monoclinic CaSbN (space group P2_1/m, #11) / DFT-r2SCAN / unit cell dimension a 4.947 Å / b 4.336 Å / c 5.802 Å / density 4.695 g cm⁻³ / avg. NN distance rNN 2.146 Å / mean Ca–neighbor distance (4 nearest neighbors) 2.445 Å
TiSnS4 (space group P3m1) / r²SCAN+D3(BJ) / unit cell dimension a 3.544 Å / c 11.75 Å / density 3.830 g cm⁻³ / avg. NN distance rNN 2.493 Å / d_min(S–first shell) 2.448 Å / longest S bond length in the first coordination shell 2.538 Å
orthorhombic W-Rh compound WRh (space group Pmma, #51), ε_biax = +2.4% in the (010) plane / DFT-r2SCAN / unit cell dimension a 4.531 Å / b 2.710 Å / c 4.936 Å / density 15.71 g cm⁻³ / avg. NN distance rNN 2.710 Å / d_min(Rh–first shell) 2.710 Å
orthorhombic Lu2Mn3NiGe4 (lutetium manganese nickel germanide) (space group C222, #21) / DFT-PBEsol / unit cell dimension a 5.478 Å / b 10.33 Å / c 5.480 Å / density 9.252 g cm⁻³ / avg. NN distance rNN 2.480 Å
triclinic As2OSeS (space group P1, #1), ε_biax = -0.8% in the (010) plane / r²SCAN+D3(BJ) / unit cell dimension a 4.328 Å / b 5.566 Å / c 8.964 Å / density 4.322 g cm⁻³ / avg. NN distance rNN 2.114 Å / d_min(As–first shell) 1.790 Å
monoclinic La6Te4SO (space group C2/m, #12), pressure: 8 GPa / DFT-r2SCAN / unit cell dimension a 22.88 Å / b 4.110 Å / c 7.166 Å / density 7.214 g cm⁻³ / avg. NN distance rNN 2.893 Å / d_min(O–first shell) 2.606 Å
tetragonal Sc-Co-Ni-Zn compound Sc6CoNi3Zn2 (space group I4mm, #107), ε_biax = +1.6% in the (001) plane / DFT-r2SCAN / unit cell dimension a 4.576 Å / c 19.14 Å / density 5.266 g cm⁻³ / avg. NN distance rNN 2.761 Å / d_min(Zn–first shell) 2.862 Å / longest Zn bond length in the first coordination shell 3.273 Å
tetragonal Ta-Rh compound Ta5Rh (space group P4/mmm, #123), ε_biax = -1% in the (001) plane / DFT-r2SCAN / unit cell dimension a 3.225 Å / c 9.873 Å / density 16.29 g cm⁻³ / avg. NN distance rNN 2.803 Å / d_min(Ta–first shell) 2.776 Å / longest Ta bond length in the first coordination shell 3.368 Å
monoclinic HfSnO4 (hafnium tin oxide) (space group C2/c, #15), ε_biax = -0.75% in the (100) plane / DFT-r2SCAN / unit cell dimension a 6.836 Å / b 10.47 Å / c 5.009 Å / density 8.921 g cm⁻³ / avg. NN distance rNN 2.021 Å / d_min(O–first shell) 1.983 Å
BaSeBr (space group Immm), -1.5% uniaxial strain along [010] / DFT-r2SCAN / unit cell dimension a 4.655 Å / b 6.094 Å / c 15.57 Å / density 4.453 g cm⁻³ / avg. NN distance rNN 2.994 Å / d_min(Se–first shell) 2.404 Å
tetragonal CdSb2 (cadmium antimonide) (space group I4_122, #98), ε_biax = -0.75% in the (110) plane / DFT-r2SCAN / unit cell dimension a 8.702 Å / c 5.036 Å / density 6.201 g cm⁻³ / avg. NN distance rNN 2.855 Å / d_min(Cd–first shell) 2.902 Å / longest Cd bond length in the first coordination shell 2.910 Å
rhombohedral Al2Zn3S5Se (space group R3, #146), ε_biax = -0.5% in the (0001) plane / DFT-r2SCAN / unit cell dimension a 6.604 Å / c 18.43 Å / density 3.503 g cm⁻³ / avg. NN distance rNN 2.297 Å / d_min(S–first shell) 2.262 Å / longest S bond length in the first coordination shell 2.388 Å
monoclinic Sn2Be2P3As (space group C2, #5), ε_biax = +2.4% in the (001) plane / DFT-r2SCAN / unit cell dimension a 12.53 Å / b 5.590 Å / c 5.397 Å / density 4.160 g cm⁻³ / avg. NN distance rNN 2.309 Å / d_min(As–first shell) 2.294 Å
rhombohedral Ba2BiTaO6 (barium bismuth tantalum oxide) (space group R-3, #148), pressure: 20 GPa / DFT-r2SCAN / unit cell dimension a 5.910 Å / c 13.94 Å / density 8.984 g cm⁻³ / avg. NN distance rNN 2.106 Å / d_min(Ta–first shell) 1.950 Å / longest Ta bond length in the first coordination shell 1.950 Å
Ba2TlTaO6 (space group Fm-3m) / DFT-HSE06 / unit cell dimension a 8.410 Å / density 8.441 g cm⁻³ / avg. NN distance rNN 2.204 Å; vs measured: a = 8.42 Å (ordered perovskite)
rhombohedral Rh-In compound RhIn (space group R-3m, #166) / DFT-PBEsol / unit cell dimension a 4.513 Å / c 5.523 Å / density 11.13 g cm⁻³ / avg. NN distance rNN 2.762 Å / mean In–neighbor distance (8 nearest neighbors) 2.763 Å